Calculations on vacancy-assisted Li migration in hexagonal TaB$_2$ in P6/mmm, hexagonal (on the Ta sublattice, in a pair with one Ta vacancy) with optB86b-vdW on r2SCAN geometries (remark: not checked against measurements) yield a solute–vacancy binding energy (positive = attractive) of -0.01 eV.
Calculations on one impact of a neutral 75 eV Ar atom on Si(100)-(2×1), with one Cl on each dimer atom (incident along the normal, aimed at a point 0.1 Å from the middle of the widest gap between the top atoms, on a line that passes 1.90 Å from Si 1.2 Å below the top and 0.15 Å from Si 2.5 Å below the top, slab at 0 K, depths below the host's highest atom, negative above it) with r2SCAN molecular dynamics (remark: one trajectory, not a mean) yield a slab kinetic energy at 0.7 fs of 0.00 eV, a slab kinetic energy at 4.1 fs of 0.00 eV, a slab kinetic energy at 7.5 fs of 0.00 eV, a slab kinetic energy at 10.9 fs of 0.01 eV, a slab kinetic energy at 14.4 fs of 0.04 eV and a slab kinetic energy at 17.8 fs of 0.09 eV.